Calculated properties

DFT (PBEsol) gives O on N's site in a stack of amorphous HfO2 and amorphous SiO2 between TiN(001) electrodes with 1.7 more O per nm² (in the electrode's outer plane at interface 1 (with the amorphous HfO2), at a site bonded to 5 Ti, 8.6×10¹³ per cm²) (remark: one site in one model; not checked against measurements) a formation energy with EF at the electrode Fermi level, relative to O₂ and N₂ molecules of -2.28 eV.
r2SCAN+rVV10 predicts that pseudomorphic Ir on Ag(110) has a biaxial misfit strain relative to the film's own fcc (110) plane (tensile positive) of 6.3 %.
r2SCAN-D4//ωB97X-D3(BJ) gives the gas-phase ion-pair formation e⁻ + Mo(EtCp)(CO)(NO) → Mo(CO)(NO)⁺ + EtCp⁻ + e⁻ (remark: not checked against measurements; the double hybrid and the other functionals disagree) a thermochemical threshold at 0 K of 10.05 eV.
spin-polarized r2SCAN+rVV10 on geometries relaxed without spin gives a shorted SrRuO₃(001)/BaTiO₃(001)/SrRuO₃(001) MFM stack (tetragonal P4mm ferroelectric, SrO electrode termination) (thickness 17 cation planes, terminated by TiO₂, in-plane biaxial strain -2.2%, SrRuO₃ in the cubic perovskite structure strained to match the ferroelectric, abrupt junctions, single-domain state) (remark: the same calculation in HSE06 missed its lab check; sensitive to spin; a band edge is near the Fermi level in r2SCAN+rVV10, so carriers may spill into the film) a φBn at the interface where P points from the electrode into the film of 1.16 eV, an n-type Schottky barrier with polarisation pointing towards the interface of 0.05 eV, a hole barrier Φh at the interface with negative bound polarization charge of 1.11 eV and a hole injection barrier at the electrode to which the polarization points of 2.22 eV.
HSE06 on r2SCAN geometries predicts that an O atom (bonded to 1 In, 1 Ga and 1 Zn; 3.26 Å from the defect) at an O vacancy (charge 0; the missing O was bonded to 3 In and 1 Ga; nearest metals In at 1.7 Å, In at 2.2 Å, Ga at 2.2 Å, In at 2.3 Å and Ga at 3.5 Å) in amorphous InGaZnO₄ (remark: such values missed their lab check; a learned potential made the glass; it may ionize in a larger cell) has a ¹⁷O quadrupolar coupling constant C_Q of 5.32 MHz.
HSE06 on r2SCAN geometries gives an O atom (bonded to 1 In and 3 Zn at 1.97 to 2.19 Å) (the higher in coupling of 2 such) in amorphous In-Ga-Zn oxide (In:Ga:Zn = 1:1:4) (defect-free, quenched sample 2) (remark: such values missed their lab check; a learned potential made the glass) a ¹⁷O quadrupolar coupling constant C_Q of 2.85 MHz.
PBE0-D3(BJ)//ωB97X-D3(BJ) predicts that Cl⁺ fragment ion production via e⁻ + GaCl(NH₂)₂ → Ga(NH₂)₂ + Cl⁺ + 2e⁻ in the gas phase (remark: not checked against measurements) has a thermochemical threshold at 0 K of 17.48 eV.
ωB97M-V/SMD//B3LYP-D4 predicts that the aqueous-phase reaction of HF₂⁻ with the hydrogen-terminated Si10 cage that cleaves the Si(OH)-Si bond at a corner representing the (111) surface (3 extra explicit H2O, [etchant] = 1 M, associative pathway) (remark: this method missed its lab check) has a largest free energy barrier at 25 °C measured from the reactants or any preceding minimum of 73.7 kJ mol⁻¹, a log₁₀(k_TST/s⁻¹) per bond (25 °C, [etchant] = 1 M) of -0.1 and a log10 of the bimolecular Eyring rate constant per bond (L mol⁻¹ s⁻¹, 25 °C, dilute limit) of -0.1.
ωB97M-V//ωB97X-D3(BJ) gives the gas-phase dissociation AlBr3(py)⁺ → AlBr3⁺ + pyridine (py: pyridine) (remark: not checked against measurements) an energy change on dissociation at 0 K of 3.11 eV.
rev-vdW-DF2 gives the reaction Ru(tmm)(CO)2* → Ru(tmm)(CO)* + CO* on Ru(10-15) (tmm: trimethylenemethane) a Ru-C bond length in the transition state (breaking bond) of 2.27 Å, a rigid-slab imaginary frequency at the first-order saddle point, given as a positive number of 146 cm-1, a net QTAIM charge on the adsorbate in the transition state of -0.92 e and a zero-point energy contribution to the forward activation barrier of 0.00 eV.
r2SCAN+rVV10 gives wurtzite AlN with Mg on 4.17% of the cation sites and Hf on 4.17% of the cation sites (stress-free, one quasi-random Al44Mg2Hf2N48 cell) a vL along c at constant D of 10.09 km/s.
PBEsol ΔSCF on r2SCAN geometries predicts that the hydrogen-vacancy pair (Hᵢ–V_{In}) in bixbyite In₂O₃ (charge -2, on the In site with 6 O at 2.13 to 2.23 Å, atom: In with 6 O at 2.08 to 2.26 Å, 3.3 Å from the defect) (remark: such values missed their lab check, which had only other elements) has an indium 3d core-electron binding energy minus its value at the same site in the defect-free lattice of -0.94 eV and an In 3d BE shift referenced to the mean over In sites in the pristine host of -0.98 eV.
DFT (PBEsol) gives Hf₀.₅Zr₀.₅O₂ with tungsten on 12.5% of its cation sites and charge-compensating vacancies on 6.25% of its cation sites, in the polar orthorhombic Pca2_1 phase (zero stress, single Zr₁₄Hf₁₂W₄O₆₄ SQS, single domain, axis 1 ∥ long axis, axis 3 ∥ P (fluorite reference)) (remark: not checked against measurements; the polar phase is strongly distorted; uncertain, as one strain is very soft; functionals disagree widely) a piezoelectric tensor component d33 of -1.9 pm/V.
HSE06 (partly with r2SCAN force constants) + T-matrix and Boltzmann transport gives V_O in m-HfO₂ (orientation-averaged, oxygen site of coordination number 4, charge state +2, defects at 1E20/cm3, phonon scattering by carriers ignored) (remark: the same calculation in r2SCAN missed its lab check on dopants that give free carriers; the defect's scattering is probably a little low; the host's anharmonic force constants fit less well than usual; a lower structure may have been missed; this charge state may not be the stable one) a relative decrease in lattice thermal conductivity κL at 300 K of 23 % and an increase in thermal resistivity at 300 K of 23 m K/kW.
transition-state theory on optB88-vdW//r2SCAN+rVV10 gives the reaction Si(nBu)(OH)3 → C4H11O3Si* + H* (by C-H scission; Si(nBu)(OH)3 = butyltrihydroxysilane) on bare W(110) (1.13 nm² cell, gas at 10 Pa) (remark: r2SCAN+rVV10 missed its lab check on sticking probabilities; assumes that the H is carried off; crowded by its periodic images; the adsorbed molecule has a nearly broken bond; with estimated vibrations) a log10(net TOF / s⁻¹) at 150 °C, without competing reactions of 3.9, a log10(net TOF / s⁻¹) at 250 °C, without competing reactions of 4.3, a log10(net TOF / s⁻¹) at 350 °C, without competing reactions of 4.1 and a log10(net TOF / s⁻¹) at 450 °C, without competing reactions of 3.6.
r2SCAN+rVV10 gives the removal of one surface atom as Ag(g) on Ag(100) slab, initially bare, with Br surface coverage of 6.0 atoms per square nanometre (A = 1.33 nm² per surface cell) (remark: not checked against measurements; an upper bound) an E_rem, lowest value among the sites found, any ligands sourced from the surface of 3.61 eV.